Calculated properties

crystal	symmetry	system	theory	remark	result
Ag₂Cu₃AuSn₂	Pm, monoclinic	-1% biaxial strain in the (001) plane	revPBE	-	density of states within about 0.2 eV of the Fermi energy 0.262 states/eV per atom
GdLaRu₄Si₄	Cmmm, orthorhombic	-0.5% biaxial strain in the (010) plane	DFT (PBEsol)	-	density of states within about 0.2 eV of the Fermi energy 0.531 states/eV per atom; spin polarization ratio near the Fermi energy -4.12 %; largest local magnetic moment (spin contribution) 6.807 μ_B; strain energy 0.916 meV/atom; mean in-plane stress (negative in compression) -1.526 GPa
YNi₂B₂C	I4/mmm, tetragonal	at 15 GPa	DFT (PBE)	-	density of states within about 0.2 eV of the Fermi energy 0.458 states/eV per atom
NbMoS₄	-	two-dimensional structure	GFN1-xTB (tight binding)	-	density of states within about 0.2 eV of the Fermi energy 0.723 states/eV per atom
Mn6InGaC2	Fm-3m	spins ferromagnetic	DFT (LDA)	-	density of states within about 0.2 eV of the Fermi energy 0.816 states/eV per atom; spin polarization ratio near the Fermi energy -28.31 %; largest local magnetic moment (spin contribution) 1.275 μ_B
Fe₂BSb	P2₁, monoclinic	-	RPBE	-	density of states within about 0.2 eV of the Fermi energy 0.562 states/eV per atom; spin polarization ratio near the Fermi energy -43.97 %; largest local magnetic moment (spin contribution) 2.483 μ_B
W₂CoNi	P4/mmm, tetragonal	on the lattice of Fe2CoNi	DFT (PBEsol)	-	density of states within about 0.2 eV of the Fermi energy 1.167 states/eV per atom
Ta2Nb3C5	Immm	+1.5% uniaxial strain along [100]	MS2	-	density of states within about 0.2 eV of the Fermi energy 0.346 states/eV per atom
Co₇Ni	Pmm2, orthorhombic	+1.5% biaxial strain in the (001) plane	LAK	-	density of states within about 0.2 eV of the Fermi energy 0.708 states/eV per atom; spin polarization ratio near the Fermi energy -69.10 %; largest local magnetic moment (spin contribution) 1.919 μ_B
VTiN₂	P3̄m1, trigonal	-	DFT (PBEsol)	doubtful	density of states within about 0.2 eV of the Fermi energy 0.773 states/eV per atom
InAl3C3	P-6m2	+0.75% uniaxial strain along [1-100]	DFT (PBE)	-	density of states within about 0.2 eV of the Fermi energy 0.278 states/eV per atom; strain energy 0.315 meV/atom; σ_uniaxial (tensile > 0) 1.087 GPa
TaPbPCl	-	two-dimensional structure	RPBE	-	density of states within about 0.2 eV of the Fermi energy 0.312 states/eV per atom
moncheite (PtTe₂)	-	-	LDA (VWN)	-	density of states within about 0.2 eV of the Fermi energy 0.431 states/eV per atom; average Fermi velocity 5.592 10⁵ m/s
HfNbSe₄	P2/m, monoclinic	-	AM05	-	density of states within about 0.2 eV of the Fermi energy 0.434 states/eV per atom
LiVNBr	P6̄m2, hexagonal	on the lattice of LiVNCl	PBE+D3(BJ)	-	density of states within about 0.2 eV of the Fermi energy 0.406 states/eV per atom; spin polarization ratio near the Fermi energy -4.75 %; largest local magnetic moment (spin contribution) 0.760 μ_B
InGaNAs	Cm, monoclinic	-	DFT (PBE)	doubtful	density of states within about 0.2 eV of the Fermi energy 0.374 states/eV per atom